a-Al₂O₃ with 7.2 F/nm², ligand transfer F* + AlCl2(CH3) → Cl* + AlFCl(CH3), which hands Cl to a top Al atom (originally bonded to 2 O and 2 F), in-plane supercell area: 1.11 nm2
functional: RPBE//r²SCAN+rVV10
remark: not checked against measurements; one patch of a glass that a learned potential made; the surface is metastable, as it has a lower form
adsorption energy before reaction (negative if bound): -0.87 eV
ΔE_rxn (separated reactants → separated products): 0.06 eV
reaction energy from the separated reactants to the adsorbed products, before desorption: -0.43 eV
desorption energy of the gaseous reaction product: 0.49 eV